Co₂TeO₃ [C2/c, No. 15] was studied in r²SCAN+U and HSE06, where its frequency of the strongest IR mode equals 504 cm^-1, its infrared intensity I_IR of the strongest IR-active phonon equals 983 km/mol, its sum of IR intensities equals 3787 km/mol and its highest polar longitudinal optical phonon frequency equals 654 cm^-1. CuGeS₃ [P2₁/m, No. 11] (at 300 K) was studied in r²SCAN+rVV10, where its median mean free path of heat carriers equals 24 nm, its median group velocity v_g of the heat carriers equals 2.5 km s⁻¹ and its median relaxation time τ of the heat carriers equals 8.8 ps. Within r²SCAN + spin-orbit coupling, electrons as charge carriers in Cd₈Te₇Se [F4̄3m, No. 216] is found to have a thermoelectric power (TEP) at 300 K with doping of 1e+18 per cubic centimetre of -199 uV/K and a thermoelectric power (TEP) at 300 K with doping of 1e+19 per cubic centimetre of -66 uV/K. Within r²SCAN+U, VFeF₆ [R3̄, No. 148] (at 600 K) is found to have a lattice thermal conductivity (k_L) of 4.0 W m-1 K-1, a lattice contribution to thermal conductivity in the isotopically pure limit of 4.0 W m-1 K-1, a lattice thermal conductivity of a polycrystal with 100 nm grains of 3.5 W m-1 K-1, a thermal diffusivity due to phonons of 1.3 mm²/s, an isochoric heat capacity per unit volume of 3.15 MJ/(m³ K) and an anharmonic phonon line width in % of frequency (heat-capacity-weighted average) of 5.6. Within r²SCAN + spin-orbit coupling, Sr3Ga2P4 [Pnnm] (remark: The undoped crystal's own electrons and holes change the coefficient by 10 μV/K or more up to 10¹⁹ per cm³ at 900 K, and the second set's often at heavier doping and lower temperature too. Those values hang on the gap, and on giving electrons and holes the same relaxation time. r2SCAN usually makes a gap too narrow. HSE06 gives these bands a gap of 1.20 eV) is found to have an intrinsic σ/τ along the a axis at 600 K of 0.00071 ×10¹⁸ per Ω m s, an intrinsic σ/τ along the a axis at 900 K of 0.017 ×10¹⁸ per Ω m s, a σ_b/τ (undoped, 600 K) of 0.0013 ×10¹⁸ per Ω m s, a σ_b/τ (undoped, 900 K) of 0.025 ×10¹⁸ per Ω m s, an intrinsic c-axis conductivity per unit relaxation time (σ_c/τ) at T = 600 K of 0.0091 ×10¹⁸ per Ω m s and an intrinsic c-axis conductivity per unit relaxation time (σ_c/τ) at T = 900 K of 0.21 ×10¹⁸ per Ω m s. CdMgTeSe [R3m, No. 160] was studied in r²SCAN (remark: signs depend on the cell's orientation), where its nonlinear optical coefficient d33 equals -26.9 pm/V, its nonlinear optical coefficient d22 equals 15.6 pm/V and its nonlinear optical coefficient d31 equals 4.44 pm/V. Within r²SCAN+rVV10 and r²SCAN, hexagonal GeSb2Te4 [R-3m] is found to have a Fröhlich polaron coupling constant for holes of 0.221, a stabilisation energy of the hole polaron of 2.9 meV, a polaron mass for holes of 0.069 mₑ and an average LO phonon energy of 14 meV. YCu2 [Imma] was studied in r²SCAN, where its ħΩ_p equals 4.3 eV, its root-mean-square Fermi velocity equals 0.45 ×10⁶ m/s, its DOS at E_F summed over both spin channels equals 0.62 per eV per atom, its electron-phonon coupling parameter λ_ep equals 0.50, its transport e-ph coupling strength (λ_tr) equals 0.51 and its energy below which phonons contribute 50% of the transport coupling constant λ_tr equals 11 meV. Within PBEsol + spin-orbit coupling, SnPtY [P6̄2m, No. 189] is found to have a temperature coefficient of resistivity at 300 K of 0.35 % per K, a specific electrical resistance at 77 K of 6.8 uOhm cm, a 8 nm wire resistivity at 300 K along the best of three axes of 29 uOhm cm, a current-weighted carrier mean free path ℓ (300 K) of 10 nm, a Drude relaxation time at 300 K of 19 fs and a carrier thermal conductivity at 300 K according to the Wiedemann–Franz law of 22 W m-1 K-1. half-Heusler NiMgSb was studied in PBEsol + spin-orbit coupling, where its electron-phonon coupling parameter λ_ep equals 0.26, its share of the total EPC constant due to the three lowest-frequency phonon branches equals 40 %, its SC transition temperature (Tc) equals 0.00 K, its anisotropic T_c equals 0.00 K, its phonon-enhanced Sommerfeld coefficient equals 4.3 mJ/(K² mol of formula units) and its DOS at E_F summed over both spin channels equals 0.48 per eV per atom. BiCa₂Ba₂SbO [I4mm, No. 107] was studied in HSE06 + spin-orbit coupling, where its intrinsic σ/τ along the a axis at 300 K equals 0.00091 ×10¹⁸ per Ω m s, its intrinsic σ/τ along the a axis at 600 K equals 0.11 ×10¹⁸ per Ω m s, its intrinsic σ/τ along the a axis at 900 K equals 0.64 ×10¹⁸ per Ω m s, its intrinsic c-axis conductivity per unit relaxation time (σ_c/τ) at T = 300 K equals 6.3e-05 ×10¹⁸ per Ω m s, its intrinsic c-axis conductivity per unit relaxation time (σ_c/τ) at T = 600 K equals 0.0073 ×10¹⁸ per Ω m s and its intrinsic c-axis conductivity per unit relaxation time (σ_c/τ) at T = 900 K equals 0.041 ×10¹⁸ per Ω m s. molybdenum trioxide (MoO₃) [Pna2₁, No. 33] (at 300 K) was studied in r²SCAN, where its frequency below which phonons contribute 50% of κ_L in 100 nm grains equals 109 cm^-1 and its frequency below which phonons contribute 90% of κ_L in 100 nm grains equals 615 cm^-1. Within HSE, AuGd₃O₆ [P1̄, No. 2] is found to have a high-frequency dielectric constant of 4.45, a refr. index of 2.11, a birefringence of 0.277, a sub-gap reflectivity R of 0.127 and an α_el of 18.0 Å³ per formula unit. Within HSE, BiCu₃O₈Se₂Cl [Pmmn, No. 59] is found to have a high-frequency dielectric constant of 3.97, a refr. index of 1.99, a birefringence of 0.090, a sub-gap reflectivity R of 0.110 and an α_el of 25.9 Å³ per formula unit. Within HSE06 + spin-orbit coupling, electrons in SnGe3S4 [Pm] is found to have a highest power factor normalised by the relaxation time at 600 K with a Seebeck coefficient of magnitude no less than 100 microvolts per K of 26 ×10¹⁰ W/(m K² s). Within r²SCAN + spin-orbit coupling, holes in the valence band of Sr₃O₅C [I4/mcm, No. 140] is found to have a thermoelectric power (TEP) at 300 K with doping of 1e+18 per cubic centimetre of 575 uV/K, a thermoelectric power (TEP) at 300 K with doping of 1e+19 per cubic centimetre of 379 uV/K, a thermoelectric power (TEP) at 300 K with doping of 1e+20 per cubic centimetre of 203 uV/K and a thermoelectric power (TEP) at 300 K with doping of 1e+21 per cubic centimetre of 99 uV/K.